First-principles data

an O vacancy holding two H in amorphous InGaZnO4, mean over sites
functional: HSE06 (relaxed in HSE06)
remark: a learned potential made the glass; not checked against measurements
reaction energy per H for filling the vacancy from H2 gas (negative = favorable), charge state 0 when empty and 0 when filled, Fermi level at the CBM: 0.18 eV
reaction energy per H for filling the vacancy from H2 gas (negative = favorable), charge state +2 when empty and 0 when filled, Fermi level at the CBM: 0.04 eV

α-cristobalite SiO2(101) with 4.9 single silanols per nm², C atom (in C2H7OSi; bonded to 3 H and Si; one of 2 alike) of the adsorbed product of the step O-SiMe2(NMe2)* + H2O → O-SiMe2(OH)* + HNMe2 (earlier: SiMe2(NMe2)2 binds at O-H and loses NMe2 as HNMe2), coverage 0.61 per nm²
functional: r2SCAN ΔSCF on r2SCAN+rVV10 geometries
remark: its lab check passed, but had no case like this; the product may have lower forms
C 1s binding energy (referenced to the vacuum level of the adsorbate-free surface, calibrated to one measured line): 289.92 eV